First-principles data

When a neutral Ca atom on Ga's site in clean GaN (10-10) facet (lateral cell area of 1.32 nm²) is calculated with r2SCAN+rVV10 (remark: this method missed its lab check; includes a rearrangement of the surface), the segregation energy from the sixth atomic layer to the top atomic layer (negative if favourable) is -2.91 eV.
We ran rev-vdW-DF2//r2SCAN+rVV10 on a neutral C atom on Ge's site in Ge(110) surface with H termination (lateral cell area of 1.36 nm²) (remark: r2SCAN+rVV10 missed its lab check) and found that its segregation energy from the sixth atomic layer to the top atomic layer (negative if favourable) is -1.41 eV, its segregation energy from the sixth atomic layer to the second atomic layer (negative if favourable) is -0.36 eV, its segregation energy from the sixth atomic layer to the third atomic layer (negative if favourable) is -0.09 eV and its segregation energy from the sixth atomic layer to the fourth atomic layer (negative if favourable) is -0.04 eV.
When a neutral B atom on Ge's site in Ge(110) surface with Cl termination (lateral cell area of 1.36 nm²) is calculated with r2SCAN+rVV10 (remark: this method missed its lab check; includes the strain of a crowded layer), the segregation energy from the sixth atomic layer to the top atomic layer (negative if favourable) is -0.50 eV, the segregation energy from the sixth atomic layer to the second atomic layer (negative if favourable) is -0.26 eV, the segregation energy from the sixth atomic layer to the third atomic layer (negative if favourable) is -0.09 eV, the segregation energy from the sixth atomic layer to the fourth atomic layer (negative if favourable) is -0.05 eV and the segregation energy from the sixth atomic layer to the top atomic layer, with that site's Cl gone to the gas as ½ Cl2 (negative if favourable) is 1.30 eV.
We ran HSE06-D3(BJ)//r2SCAN+rVV10 on a neutral Sb atom on Si's site in H-covered Si(110) (1.25 nm² cell) (remark: r2SCAN+rVV10 missed its lab check; its electronic state is in doubt) and found that its segregation energy from the sixth atomic layer to the top atomic layer (negative if favourable) is 0.57 eV, its segregation energy from the sixth atomic layer to the second atomic layer (negative if favourable) is 0.12 eV, its segregation energy from the sixth atomic layer to the third atomic layer (negative if favourable) is 0.03 eV, its segregation energy from the sixth atomic layer to the fourth atomic layer (negative if favourable) is 0.00 eV and its segregation energy from the sixth atomic layer to the top atomic layer, with that site's H gone to the gas as ½ H2 (negative if favourable) is -1.09 eV.
When a neutral Al atom on Si's site in H-covered Si(110) (1.25 nm² cell) is calculated with HSE06-D3(BJ)//r2SCAN+rVV10 (remark: r2SCAN+rVV10 missed its lab check; its electronic state is in doubt), the segregation energy from the sixth atomic layer to the top atomic layer (negative if favourable) is 0.26 eV, the segregation energy from the sixth atomic layer to the second atomic layer (negative if favourable) is 0.04 eV, the segregation energy from the sixth atomic layer to the third atomic layer (negative if favourable) is 0.01 eV, the segregation energy from the sixth atomic layer to the fourth atomic layer (negative if favourable) is -0.01 eV and the segregation energy from the sixth atomic layer to the top atomic layer, with that site's H gone to the gas as ½ H2 (negative if favourable) is -0.34 eV.
We ran RPBE//r2SCAN+rVV10 on a neutral O atom on N's site in clean GaN(10-10), strained by +3.0% in its plane (1.40 nm² cell) (remark: r2SCAN+rVV10 missed its lab check; may include the trapping of the dopant's carrier) and found that its segregation energy from the sixth atomic layer to the top atomic layer (negative if favourable) is -1.25 eV, its segregation energy from the sixth atomic layer to the second atomic layer (negative if favourable) is -0.13 eV and its segregation energy from the sixth atomic layer to the third atomic layer (negative if favourable) is -0.34 eV.
When a neutral Sn atom on Ge's site in Ge(110) surface with H termination (lateral cell area of 1.36 nm²) is calculated with HSE06-D3(BJ)//r2SCAN+rVV10 (remark: r2SCAN+rVV10 missed its lab check), the segregation energy from the sixth atomic layer to the top atomic layer (negative if favourable) is 0.07 eV, the segregation energy from the sixth atomic layer to the second atomic layer (negative if favourable) is -0.03 eV, the segregation energy from the sixth atomic layer to the third atomic layer (negative if favourable) is -0.01 eV and the segregation energy from the sixth atomic layer to the fourth atomic layer (negative if favourable) is -0.01 eV.
When a neutral C atom on Si's site in Si(110) surface with Cl termination (lateral cell area of 1.25 nm²) is calculated with HSE06-D3(BJ)//r2SCAN+rVV10 (remark: r2SCAN+rVV10 missed its lab check; includes the strain of a crowded layer), the segregation energy from the sixth atomic layer to the top atomic layer (negative if favourable) is -0.21 eV, the segregation energy from the sixth atomic layer to the second atomic layer (negative if favourable) is -0.78 eV, the segregation energy from the sixth atomic layer to the third atomic layer (negative if favourable) is -0.23 eV and the segregation energy from the sixth atomic layer to the fourth atomic layer (negative if favourable) is -0.09 eV.